{"compound": "FeSO4F", "space_group": "C2/c", "system": "Ni_{Fe}, substituted fraction x = 1/4", "method": "GGA-PBEsol", "remark": "not the ground state; doubtful: the moment doesn't fit the electron count, so bands are partly filled on this k-mesh", "calculated widest band gap in the vicinity of the Fermi level [eV]": 0.318}
{"compound": "WTa2Se4Te2", "space_group": "P3m1", "system": "neutral B_{i}, 36-atom supercell", "method": "BEEF-vdW", "remark": "doubtful: the cells may differ in a second way, such as a distortion that only some of them made, so their differences needn't come from the stated change", "near-Fermi-level density of states (DOS, window half-width ≈ 0.4 eV) [states/eV per atom]": 0.473}
{"compound": "InAg3LiBa2Ge3", "space_group": "P-4m2", "method": "r²SCAN", "reflectivity R(λ = 589 nm) [%]": 57.85, "n(589 nm)": 1.375, "extinction coefficient k at 589 nm": 2.722, "n(193 nm)": 1.100, "extinction coefficient k at 193 nm": 1.685}
{"compound": "PbBa2F6", "space_group": "Immm", "system": "(100) surface plane, 8.6 Å thick layer", "method": "HISS", "ionization energy [eV]": 7.34}
{"compound": "Zn2Ba2O2SeTe", "space_group": "P3m1", "system": "(11-20) surface plane, 10.5 Å thick layer", "method": "HISS+SOC", "calculated band gap [eV]": 3.00}
{"compound": "PtZr6Ge2", "space_group": "P31m", "system": "neutral Pt_{Zr} (4-fold site), 27-atom cell, μi = μi(pure element)", "method": "HSE", "remark": "doubtful: it includes the strain energy of another functional's geometry", "formation energy E_f [eV]": -0.57}
{"compound": "Pt8Ni", "space_group": "I4/mmm", "method": "PET-OMat-S (machine-learned potential)", "c44 [GPa]": 75.90, "ν_VRH": 0.391, "longitudinal wave velocity of the polycrystalline aggregate [km/s]": 3.891, "isotropic aggregate VS [km/s]": 1.647, "θD from the mean sound velocity [K]": 224.1}
{"compound": "GaNb2N", "space_group": "P6_3/mmc", "system": "(11-20) surface plane, 7.8 Å thick layer", "method": "HSEsol", "work function φ [eV]": 3.72}
{"compound": "cubic Zr2C", "method": "PET-OMat-S (machine-learned potential)", "volume per atom [Å3/atom]": 17.3}
{"compound": "Al2SrAs2", "space_group": "P6_3/mmc", "system": "(11-20) surface plane, 6.0 Å thick layer", "method": "r²SCAN", "work function φ [eV]": 3.98}
{"compound": "wolframite-type VInO4", "system": "Be_{In}, substituted fraction x = 1/4", "method": "HSE", "calculated E_LUMO − E_HOMO [eV]": 1.976, "total spin moment per cell [Bohr magnetons]": 1, "largest local magnetic moment (spin contribution) [Bohr magnetons]": 0.717}
{"compound": "CdSn2Te3", "space_group": "Fmmm", "method": "r²SCAN", "volume per atom [Å3/atom]": 30.9}
{"compound": "Cr7Mo", "space_group": "R-3m", "system": "Fe_{Cr} (site 3 of 3), substituted fraction x = 1/28", "method": "r²SCAN+rVV10", "remark": "doubtful: the cells may be in different spin or electronic states, so their differences needn't come from the stated change", "near-Fermi-level density of states (DOS, window half-width ≈ 0.4 eV) [states/eV per atom]": 0.257, "electron spin polarization in an energy window around EF [%]": 5.26, "total spin moment per cell [Bohr magnetons]": 1.764, "largest local magnetic moment (spin contribution) [Bohr magnetons]": 2.590}
{"compound": "Zn2PdMg5", "space_group": "Fmmm", "method": "GGA-PBEsol", "near-Fermi-level density of states (DOS, window half-width ≈ 0.4 eV) [states/eV per atom]": 0.325}
{"compound": "IrCs4O4", "space_group": "C2/m", "system": "(010) surface plane, 13.3 Å thick layer", "method": "GGA-PBEsol", "largest local magnetic moment (spin contribution) [Bohr magnetons]": 1.069}
{"compound": "Rb2CdNiF6", "space_group": "Fm-3m", "method": "PBEsol+DMFT", "remark": "not the ground state", "max. long-lived d moment (PM state) [Bohr magnetons]": 1.933, "largest instantaneous d-shell magnetic moment [Bohr magnetons]": 1.950}
{"compound": "La3Cu2Zn", "space_group": "P4/mmm", "method": "PET-OMAD-S (machine-learned potential)", "lowest optical-branch frequency at the BZ center (negative for an imaginary mode) [cm-1]": 44.67}
{"compound": "Ni2ScP2", "space_group": "P-3m1", "system": "neutral P_{i}, 30-atom supercell", "method": "TM", "near-Fermi-level density of states (DOS, window half-width ≈ 0.4 eV) [states/eV per atom]": 0.597}
{"compound": "Sc2Pd2Sn", "space_group": "R-3m", "method": "r²SCAN", "unit-cell edge length a [Å]": 4.619, "c-axis lattice parameter [Å]": 14.87, "density [g/cm^3]": 7.643, "nearest-neighbor distance averaged over all atoms [Å]": 2.769, "separation of the closest pair of atoms [Å]": 2.740}
{"compound": "SnCa2SiO6", "space_group": "C2/m", "method": "GGA-PBEsol", "formation enthalpy [eV/atom]": -2.55}
{"compound": "La2RhSi3", "space_group": "P6/mmm", "system": "neutral Si-on-Rh antisite, 24-atom cell", "method": "r²SCAN", "average outward displacement of the defect's nearest neighbors [Å]": 0.056, "maximum host-atom displacement Δr_max [Å]": 0.056}
{"compound": "Rb2HOBr", "space_group": "P2_1/m", "system": "(010) surface plane, 6.6 Å thick layer", "method": "r²SCAN", "ionization energy [eV]": 4.56}
{"compound": "Hf7TiC8", "space_group": "C2/m", "system": "Nb substituting for Hf (site 4 of 4), 1 in 14", "method": "r²SCAN", "substitution energy [eV]": 0.55}
{"compound": "HNiOCl", "space_group": "P6_3mc", "system": "(11-20) surface plane, 5.0 Å thick layer", "method": "HISS", "calculated band gap [eV]": 4.84}
{"compound": "FeCo4Ni8", "space_group": "C2/m", "system": "(100) surface, 7.8 Å film", "method": "GGA-PBEsol", "net spin moment [μ_B/atom]": 1.16}
{"compound": "2H-AlCuO2", "space_group": "P6_3/mmc", "system": "(10-10) surface plane, 9.9 Å thick layer", "method": "r²SCAN+D3(BJ)", "ionization energy [eV]": 4.82}
{"compound": "CsCl-type RhIn", "space_group": "Pm-3m", "system": "Zr substituting for In, 6.25% Zr", "method": "GGA-PBEsol", "near-Fermi-level density of states (DOS, window half-width ≈ 0.4 eV) [states/eV per atom]": 0.514}
{"compound": "VAg2BaSe3S", "space_group": "P1", "method": "SevenNet-l3i5 (machine-learned potential)", "remark": "doubtful: it relaxed to a cell whose proportions differ from the given one's by over 8%", "volume per atom [Å3/atom]": 27.4}
{"compound": "WNbS2Se2", "space_group": "C2/m", "method": "rVV10", "volume per atom [Å3/atom]": 20.9}
{"compound": "Li2CdGe", "space_group": "Fm-3m", "system": "neutral Ge vacancy, 32-atom cell", "method": "optB88-vdW", "remark": "doubtful", "near-Fermi-level density of states (DOS, window half-width ≈ 0.4 eV) [states/eV per atom]": 0.299}
{"compound": "Nb2Ru3Al", "space_group": "P4/mmm", "method": "optB86b-vdW", "near-Fermi-level density of states (DOS, window half-width ≈ 0.2 eV) [states/eV per atom]": 0.873}
{"compound": "Ga2AlZn2AuY3", "space_group": "Amm2", "method": "r²SCAN", "density [g/cm^3]": 6.995, "nearest-neighbor distance averaged over all atoms [Å]": 2.761, "unit-cell edge length a [Å]": 4.256, "b [Å]": 12.19, "c-axis lattice parameter [Å]": 6.962, "average bond length from Al to its 12 closest atoms [Å]": 3.036}